{"compound": "SrCaCu2", "space_group": "Fm-3m", "method": "optPBE-vdW", "density of states within about 0.2 eV of the Fermi level [states/eV per atom]": 0.802, "mean Fermi velocity [10⁵ m/s]": 5.283}